Computed values

With r2SCAN, we obtain for zinc-blende SiC (3C, F-43m) with 3.7% P substitution on the Si sublattice (1.8×10²¹ dopants/cm³) (periodic array of neutral dopants, at the undoped r2SCAN lattice, no spin-orbit coupling) (remark: the same calculation in HSE06 missed its lab check) an ε$_F$ − ε$_v$ of 2.397 eV, an electron conductivity effective mass of 0.385 m0 and an ω$_p$ (unscreened) of 2.53 eV. Calculations on InI3 adsorbed on α-cristobalite SiO2(101) with 4.9 single silanols per nm² (coverage 0.61 per nm², intact) with r2SCAN+rVV10 yield an energy cost of deforming the surface to its adsorbed geometry of 0.24 eV, an adsorbate deformation energy of 0.09 eV, an adsorbate-surface interaction energy E$_{int}$ at the adsorbed geometry of -1.51 eV, a ΔE$_c$,nl on adsorption (nonlocal dispersion term) of -0.35 eV, a ΔZPVE upon adsorption of 0.01 eV and a maximum adsorbate vibrational wavenumber (harmonic approximation) of 218 cm⁻¹. Calculations on H$_3$PO$_4$-mediated aqueous Si–O bond hydrolysis in the Si(NHSiH$_3$)(OSiH$_3$)(OH)-OSiH$_3$ cluster model of SiO_xN_y (3 further explicit waters, etchant at 1 mol/L, associative path) with LC-ωPBE-D3(BJ)/SMD//B3LYP-D4 (remark: this method missed its lab check; the change with temperature is unreliable) yield a log₁₀(k$_{TST}$/s⁻¹) per bond (80 °C, [etchant] = 1 M) of -0.3 and a log₁₀(k$_{TST}$/s⁻¹) per bond (160 °C, [etchant] = 1 M) of 0.1. Calculations on dicarbonyl(cyclopentadienyl)cobalt adsorbed on Cu2O(100) with 5.6 bridging OH per nm² (a model of copper's native oxide) (1.43 nm² cell) with optB88-vdW//r2SCAN+rVV10 (remark: not checked against measurements) yield an energy of molecular adsorption, with negative values meaning bound of -0.83 eV. Calculations on Cu$_\text{Si}$ in 4H-SiC (4H polytype, charge 0, spin 3/2, on the hexagonal site of Si, about C3v symmetry, nucleus: C with 4 Si at 1.88 to 1.89 Å, 4.75 Å from the atom with the most spin, mean of 3 alike) with HSE06 yield a smallest-magnitude principal component of the carbon-13 HFC tensor of 2.67 MHz, an intermediate-magnitude principal value of the ¹³C hyperfine tensor of 2.77 MHz, a ¹³C hyperfine principal value A$_{zz}$ (largest in magnitude) of 6.45 MHz and a core-polarization contribution to the ¹³C isotropic hyperfine coupling constant of -1.22 MHz. With PBEsol ΔSCF on HSE06 geometries, we obtain for an Al atom (bonded to 4 O at 1.74 to 1.79 Å; 3.5 Å from the defect's centre; 3.7 Å into the amorphous Al2O3 from the interface) at an O vacancy (charge +2; 5.4 Å into the amorphous Al2O3 from the interface) in a stack of amorphous Al$_2$O$_3$ on ($\bar{2}$01) β-Ga$_2$O$_3$ (remark: atoms' shifts narrowly missed their lab check; one small model of the interface; the glass has partly ordered; includes a wider rearrangement of the stack; atoms move off their sites; the frozen core made Al's shifts 12% off in test molecules) an aluminum 2p binding energy minus its average over the interior of the amorphous Al$_2$O$_3$ lacking the defect of 0.46 eV, an Al 2p initial-state shift with respect to the average binding energy in the interior of the amorphous Al$_2$O$_3$ without the defect of 0.47 eV and an Al 2p final-state shift, referenced to the mean peak position in the interior of the pristine amorphous Al$_2$O$_3$ of -0.01 eV. Calculations on the elementary step MoO$_2$Br$_2$* → MoOBr$_2$* + O* on H-covered Mo(110) with 5.3 preadsorbed H atoms per nm² (1.12 nm² cell) with rev-vdW-DF2 (remark: this method missed its lab check on clean surfaces' barriers; it may split as it lands; the barrier may be too high, as the path starts above the reactants' lowest state) yield a reaction barrier measured from the adsorbed reactant of 0.63 eV. With HSE06, we obtain for Mo$_\text{Hf}$ in monoclinic HfO$_2$ (in its lowest form at each charge) (remark: the supercell may bias an open shell's anisotropy; not checked against measurements) a (+1/0) charge transition level above the VBM at -1.5% hydrostatic volume change of 2.636 eV, a (+1/0) charge transition level above the VBM at +1.5% hydrostatic volume change of 2.575 eV, a (+1/0) charge transition level above the VBM at -2% biaxial strain in the (001) plane of 2.795 eV, a (+1/0) charge transition level above the VBM at +2% biaxial strain in the (001) plane of 2.469 eV, an ε(+1/0) − E$_{VBM}$ under [100] uniaxial stress at -1% strain of 2.653 eV and an ε(+1/0) − E$_{VBM}$ under [100] uniaxial stress at +1% strain of 2.541 eV. Calculations on a neutral N atom on Si's site in hydrogen-covered silicon (110) surface (1.25 nm² cell) with HSE06-D3(BJ)//r2SCAN+rVV10 (remark: r2SCAN+rVV10 missed its lab check; includes a rearrangement of the surface; its electronic state is in doubt) yield an E$_{seg}$(6→surface), negative = favourable of -1.27 eV. With r2SCAN+rVV10//rev-vdW-DF2, we obtain for AlHCl$_2$* dissociation to AlHCl* + Cl* on the NiAl(110) surface exposing both Al and Ni (remark: the same calculation in rev-vdW-DF2 missed its lab check; no saddle was found on the path) a top of the proposed energy profile, referenced to the adsorbed reactant of 0.41 eV and an E$_{max}$(proposed path) − E(gas-phase reactant) of -1.83 eV. Calculations on an In atom (bonded to 6 O; 3.00 Å from the defect) at an O vacancy holding two H (charge +2; as one H on metal and a hydroxyl; the missing O was bonded to 2 In, 1 Ga and 1 Zn; nearest metals Ga at 1.9 Å, Zn at 2.1 Å, In at 2.3 Å, In at 2.5 Å and Zn at 3.3 Å) in a-InGaZnO$_4$ cooled at a rate of 3 × 10¹² K/s with r2SCAN (remark: such values missed their lab check, which had only other elements; a learned potential made the glass) yield a ¹¹⁵In quadrupolar coupling constant C_Q of 243 MHz and a η$_Q$ of 0.78. Calculations on the aqueous cleavage of the Zn-O bond of Zn(OH)(H2O)2-OZn(OH)(H2O)2 (a cluster model of an oxide of In, Ga, Zn or Sn, such as IGZO or ITO) by acetic acid (3 further explicit waters, etchant at 1 mol/L, a path on which the metal first binds the new group) with LC-ωPBE-D3(BJ)/SMD//B3LYP-D4 (remark: this method missed its lab check; the change with temperature is unreliable; the metal has fewer neighbors than in many solids, so may react far more easily than its film; the metal may hold too few waters; ωB97M-V's barriers on metals are below measured ones; forms with a further bridge, which can be much lower, were left out) yield a log₁₀(k$_{TST}$/s⁻¹) per bond (80 °C, [etchant] = 1 M) of 8.8.